Q: What does PET-OMat-S (machine-learned potential) give for Pt2NiAl3 in R3m, #160?
A: The GH is 20.81 GPa, the Hill-averaged Young's modulus is 59.30 GPa, the single-crystal elastic constant C11 is 151.1 GPa, the single-crystal elastic constant C12 is 110.8 GPa, the single-crystal elastic constant C13 is 125.2 GPa and the single-crystal elastic constant C33 is 178.1 GPa.

Q: What does PET-OMat-S (machine-learned potential) give for Cu3Al4 in R-3m, #166?
A: The GH is 42.79 GPa, the Hill-averaged Young's modulus is 112.6 GPa, the single-crystal elastic constant C11 is 143.1 GPa, the single-crystal elastic constant C12 is 81.31 GPa, the single-crystal elastic constant C13 is 63.10 GPa and the single-crystal elastic constant C33 is 228.2 GPa.

Q: What does DFT (r2SCAN) give for Rb3NbS2Te2 in Fmm2, #42?
A: The GH is 5.99 GPa, the Hill-averaged Young's modulus is 15.68 GPa, the Poisson's ratio from the Hill-averaged bulk and shear moduli is 0.308, the aggregate compressional wave velocity VP is 2.467 km s⁻¹, the polycrystalline transverse sound velocity is 1.300 km s⁻¹ and the θD^el is 127.5 K.

Task: estimate the hybrid DFT (HSE06) result for FrK2Ag3Bi2 in R-3m.
Answer: GH 9.58 GPa, Hill-averaged Young's modulus 24.09 GPa, single-crystal elastic constant C11 29.56 GPa, single-crystal elastic constant C12 10.46 GPa, single-crystal elastic constant C13 11.46 GPa and single-crystal elastic constant C33 23.60 GPa

Task: estimate the rigid-ion Morse (force field) result for BaSiO3 (barium metasilicate) in R-3m, #166.
Answer: GH 64.66 GPa, Hill-averaged Young's modulus 168.2 GPa, single-crystal elastic constant C11 227.8 GPa, single-crystal elastic constant C12 107.7 GPa, single-crystal elastic constant C13 52.66 GPa and single-crystal elastic constant C33 397.0 GPa

Task: estimate the hybrid DFT (HSE06) result for Hg2Zn2S3Se in Cm, #8.
Answer: GH 23.45 GPa, Hill-averaged Young's modulus 62.58 GPa, Poisson's ratio from the Hill-averaged bulk and shear moduli 0.335, aggregate compressional wave velocity VP 3.898 km s⁻¹, polycrystalline transverse sound velocity 1.943 km s⁻¹ and θD^el 226.2 K

Q: What does DFT-PBEsol give for In7AlP4As4 in Pm, #6?
A: The GH is 30.47 GPa, the Hill-averaged Young's modulus is 78.74 GPa, the Poisson's ratio from the Hill-averaged bulk and shear moduli is 0.292 and the estimated Vickers hardness (empirical correlation) is 4.601 GPa.

Task: estimate the SevenNet-0 (machine-learned potential) result for Mg5Rh6Si in Cmmm, #65.
Answer: GH 49.23 GPa, Hill-averaged Young's modulus 133.8 GPa, Poisson's ratio from the Hill-averaged bulk and shear moduli 0.359, aggregate compressional wave velocity VP 5.559 km s⁻¹, polycrystalline transverse sound velocity 2.607 km s⁻¹ and θD^el 357.0 K

Task: estimate the PET-OMAD-S (machine-learned potential) result for Ru4Sb3AsS4 in P1, #1.
Answer: GH 86.22 GPa, Hill-averaged Young's modulus 214.2 GPa, maximum zone-centre phonon frequency ω_max of the modelled cell 423.6 cm^-1, energy relative to the composition-weighted average of RuAsS and RuSbS in their P21 forms 5.131 meV per atom, Poisson's ratio from the Hill-averaged bulk and shear moduli 0.242 and aggregate compressional wave velocity VP 5.753 km s⁻¹

Q: What does PET-OMat-S (machine-learned potential) give for NbNi2Zn3 in P4/mmm, #123?
A: The GH is 43.25 GPa, the Hill-averaged Young's modulus is 118.0 GPa, the single-crystal elastic constant C11 is 177.8 GPa, the single-crystal elastic constant C12 is 121.3 GPa, the single-crystal elastic constant C13 is 139.7 GPa and the single-crystal elastic constant C33 is 148.2 GPa.

Task: estimate the MACE-MPA-0 (machine-learned potential) result for LaSc3As4Te4 in Pm.
Answer: GH 33.12 GPa, Hill-averaged Young's modulus 83.49 GPa, maximum zone-centre phonon frequency ω_max of the modelled cell 197.1 cm^-1, energy relative to the composition-weighted average of ScAsTe and LaAsTe in their Pnma forms 24.60 meV per atom, Poisson's ratio from the Hill-averaged bulk and shear moduli 0.260 and aggregate compressional wave velocity VP 4.076 km s⁻¹

Task: estimate the PET-OMat-S (machine-learned potential) result for Ti2NbCN2 in I4mm, #107.
Answer: GH 160.8 GPa, Hill-averaged Young's modulus 400.0 GPa, single-crystal elastic constant C11 498.1 GPa, single-crystal elastic constant C12 191.9 GPa, single-crystal elastic constant C13 133.5 GPa and single-crystal elastic constant C33 442.2 GPa